Computed values

r2SCAN shifted to the HSE06 gap predicts that NaBaRhH6 [F-43m, cubic] has a photon energy hν at the 10 per micron onset of direct absorption of 4.86 eV, an absorption coefficient at 589 nm from direct transitions of 0.00 per μm and a η_max of an ideal 0.5 μm thick solar cell (direct transitions only) of 0.0 %.
r2SCAN meta-GGA predicts that Sr8NiMn2N8 [C2/m, monoclinic] has an ωp of 1.00 eV, an rms band velocity at the Fermi level of 1.73 ×10⁵ m/s, a ρ·λ of 90.0 ×10⁻¹⁶ Ω m², a minimum plasma frequency of 0.24 eV, a max. plasma freq. of 1.68 eV and a resistivity–mean free path product along the best axis of 32.6 ×10⁻¹⁶ Ω m².
r2SCAN meta-GGA predicts that MnRu3Al2 [Cmmm, orthorhombic] has an average interband contribution to Im(ε) in the 800–2500 nm range of 41.
r2SCAN meta-GGA predicts that FeIr3 [Pmmm] has a Bader volume averaged over Fe sites of 9.5 Å3 and a Bader volume averaged over Ir sites of 15.2 Å3.